DFT results

MgCd2Be2Te5 [I-4m2], +2.25% shear strain between [001] and [110] | DFT-PBEsol | lowest optical phonon at the zone centre (negative if imaginary): 29.36 cm⁻¹ | mean electronic relative permittivity: 7.660 | long-wavelength refractive index (mean over directions): 2.768
stannite SnHgCu₂S₄, +1.5% biaxial strain in the (001) plane | DFT-PBEsol | lowest optical phonon at the zone centre (negative if imaginary): 44.87 cm⁻¹
TaTiVO₆ [P4₂nm, No. 102] | MACE-MPA-0 (machine-learned potential) | lowest optical phonon at the zone centre (negative if imaginary): 31.56 cm⁻¹
NbKSe₃ [R-3, No. 148] | r2SCAN+D3(BJ) | lowest optical phonon at the zone centre (negative if imaginary): 51.60 cm⁻¹